First-principles data

rhombohedral ordered Ge0.375Si0.625 in R3m, neutral silicon antisite on the germanium site (Si(Ge)) (site 1 of 3), supercell of 32 atoms / PBEsol / mean outward shift of the defect site's first shell of neighbours -0.033 Å / largest shift of a host atom 0.039 Å
monoclinic Ga6P3SbAs2 in Pm / LDA (remark: doubtful: it includes the strain energy of another functional's geometry) / energy of mixing from Ga2PAs and Ga2PSb in the Pm structure 11.54 meV/atom
monoclinic TiMo3S6Se2 in Cm / PBE+D3(BJ) / volume 17.7 Å³/atom
ZnHgTe2 in P-4m2 / PBEsol / bulk modulus 46 GPa
rhombohedral lanthanum gallate in R-3c / PBE / lattice constant a 5.599 Å / lattice constant c 13.46 Å / density 6.995 g/cm³ / mean distance to the nearest neighbour 2.087 Å / mean distance from Ga to its 6 nearest neighbours 2.005 Å [experiment: a = 5.579, c = 13.54 Å (high-temperature, LaAlO3 type, high-temperature phase, hexagonal axes); LaGaO3 (perovskite, Pnma): density 7.208 g/cm³ (from unit-cell volume)]
orthorhombic ordered Mg0.5Zn0.5Te in Pmc21, (110)-oriented surface, film thickness 3.9 Å / PBE / electron affinity 3.17 eV
orthorhombic platinum monogermanide / rSCAN / density of states within about 0.2 eV of the Fermi level 0.245 states/eV per atom
trigonal GeSi2 in P3m1 / PBEsol / lattice constant a 3.902 Å / lattice constant c 9.551 Å / density 3.397 g/cm³ / mean distance to the nearest neighbour 2.378 Å / shortest distance between two atoms other than H 2.352 Å